{"compound": "V8AlGe2", "space_group": "C2/m", "system": "(110) surface, 7.9 Å film", "method": "WC", "electron work function [eV]": 3.57}
{"compound": "phi-AgIn2 (100)", "space_group": "I4/mcm, #140", "system": "13.6 Å thick film", "method": "vdW-DF-cx", "electron work function [eV]": 3.89}
{"compound": "Ir2Ni (010)", "space_group": "Immm, #71", "system": "12.9 Å thick film", "method": "EV93", "electron work function [eV]": 4.85}
{"compound": "AlPd2 (110)", "space_group": "I4/mmm, #139", "system": "14.5 Å thick film", "method": "HISS", "electron work function [eV]": 4.67}
{"compound": "AlHf4P (101)", "space_group": "P4/mcc, #124", "system": "4.1 Å thick film", "method": "PBEsol", "electron work function [eV]": 3.89}
{"compound": "As2Pd4Sc (001)", "space_group": "P4_2/mnm, #136", "system": "4.0 Å thick film", "method": "HSE06", "electron work function [eV]": 4.85}
{"compound": "CGaMo2", "system": "(10-10) film, t ≈ 8 Å, outermost Ga atoms replaced with Al", "method": "HISS", "electron work function [eV]": 4.22}
{"compound": "Ag4AuSn (010)", "space_group": "Amm2, #38", "system": "9.2 Å thick film", "method": "HSE06", "electron work function [eV]": 4.35}
{"compound": "Ag3Pt (100)", "space_group": "I4/mmm, #139", "system": "8.1 Å thick film", "method": "r2SCAN+SOC", "electron work function [eV]": 4.61}
{"compound": "YbNi2B2C", "space_group": "I4/mmm", "system": "(100) surface, 5.2 Å film", "method": "HSE06", "electron work function [eV]": 3.84}
{"compound": "Hf5MoRu4 (110)", "space_group": "P4/mmm, #123", "system": "6.8 Å thick film", "method": "PBEsol", "electron work function [eV]": 4.52}
{"compound": "Ir2Rh (101)", "space_group": "P4/mmm, #123", "system": "10.5 Å thick film", "method": "PBEsol", "electron work function [eV]": 4.97}
{"compound": "YPd2Sn2", "space_group": "P4/nmm", "system": "(100) surface, 6.6 Å film", "method": "rev-vdW-DF2", "electron work function [eV]": 4.27}
{"compound": "BaBiLa (100)", "space_group": "I4/mmm, #139", "system": "4.9 Å thick film", "method": "r²SCAN", "electron work function [eV]": 2.53}
{"compound": "As2NNi2Sr2 (010)", "space_group": "C2/m, #12", "system": "5.9 Å thick film", "method": "HSEsol", "electron work function [eV]": 3.87}
{"compound": "Ge2NdRu2 (100)", "space_group": "I4/mmm, #139", "system": "8.4 Å thick film", "method": "r2SCAN+rVV10", "electron work function [eV]": 4.34}
{"compound": "Pt3S4SeTe", "system": "iodine atom occupying a sulfur lattice site (I(S)) (site 1 of 2) in a sheet, substitution level 1/16", "method": "LDA", "remark": "doubtful", "electron work function [eV]": 4.54}
{"compound": "BCo5Si2 (101)", "space_group": "I4/mcm, #140", "system": "7.7 Å thick film", "method": "r²SCAN", "electron work function [eV]": 4.56}
{"compound": "HfTaSi", "space_group": "I4/mmm", "system": "(001) surface, 14.5 Å film", "method": "r²SCAN", "electron work function [eV]": 3.25}
{"compound": "In4MgSr5", "system": "(110) film, t ≈ 9 Å, outermost In atoms replaced with Hg", "method": "LDA", "electron work function [eV]": 3.04}
{"compound": "TaVW4", "space_group": "P4/mmm", "system": "(110) surface, 6.7 Å film", "method": "HSE06", "electron work function [eV]": 4.93}
{"compound": "LaPSe (010)", "space_group": "Pnma, #62", "system": "11.6 Å thick film", "method": "PBEsol", "electron work function [eV]": 4.08}
{"compound": "CaSi4Sr (11-20)", "space_group": "P-3m1, #164", "system": "7.8 Å thick film", "method": "LDA", "electron work function [eV]": 3.69}
{"compound": "Ti5WRu6", "system": "(001) film, about 13 Å thick ({110} on the underlying cubic axes)", "method": "SG4", "electron work function [eV]": 4.47}